First-principles data

## Cu$_2$ZnO$_4$ (R3m)
DFT-r2SCAN results
vibrational free energy F$_{vib}$ at T = 50 K: 62 meV per atom
vibrational free energy F$_{vib}$ at T = 100 K: 61 meV per atom
vibrational free energy F$_{vib}$ at T = 200 K: 53 meV per atom
vibrational free energy F$_{vib}$ at T = 298 K: 37 meV per atom
vibrational free energy F$_{vib}$ at T = 600 K: -48 meV per atom
vibrational free energy F$_{vib}$ at T = 1000 K: -217 meV per atom